{"compound": "Lu3TaO7", "space_group": "#2", "method": "r2SCAN", "K_0 [GPa]": 173}
{"compound": "MnFeF5", "space_group": "#15", "method": "r2SCAN+U", "K_0 [GPa]": 83}
{"compound": "KGdMo2O8", "space_group": "P-1", "method": "r2SCAN", "K_0 [GPa]": 52}
{"compound": "Tb3Co2Ge4", "space_group": "C2/m", "method": "r2SCAN", "K_0 [GPa]": 98}
{"compound": "Mn3Cr3O8", "space_group": "#12", "method": "r2SCAN+U", "K_0 [GPa]": 180}
{"compound": "Mo2RhIr5", "space_group": "#38", "method": "r2SCAN", "K_0 [GPa]": 355}
{"compound": "Ni2Pt3Zn4", "space_group": "#12", "method": "r2SCAN", "K_0 [GPa]": 186}
{"compound": "Li2CdGeO4", "space_group": "#31", "method": "r2SCAN", "K_0 [GPa]": 83}
{"compound": "Pd5InAl", "space_group": "#123", "method": "r2SCAN", "K_0 [GPa]": 150}
{"compound": "SnTaSe2", "space_group": "#194", "method": "r2SCAN", "K_0 [GPa]": 67}
{"compound": "MoSi2-type Hf2Cu", "space_group": "#139", "method": "r2SCAN", "K_0 [GPa]": 127}
{"compound": "TeSe2", "space_group": "C2/m", "method": "r2SCAN+rVV10", "K_0 [GPa]": 22}
{"compound": "Pt9InAl2", "space_group": "#123", "method": "r2SCAN", "K_0 [GPa]": 236}
{"compound": "Sr2InRuO6", "space_group": "#12", "method": "r2SCAN", "K_0 [GPa]": 160}
{"compound": "Sc4ZrAg3", "space_group": "P4/mmm", "method": "r2SCAN", "K_0 [GPa]": 76}
{"compound": "Ba3Pd7Ag2", "space_group": "#166", "method": "r2SCAN", "K_0 [GPa]": 86}